First-principles data

According to PBE+D3(BJ), ScBN2 in R3, no. 146 has an average electron effective mass of 0.42 m₀.